Calculated properties

Formula & Symmetry & Method & Result \\
\hline
Pd-Cd compound Pd$_7$Cd & Fm$\bar{3}$m & HSE06 & V/N 15.4 Å³/atom \\
Y-Ni compound Y$_3$Ni & Cmcm & MACE-MPA-0 (machine-learned potential) & wavenumber of the lowest-lying optical phonon at the Brillouin zone centre (negative if imaginary) 25.18 cm-1 \\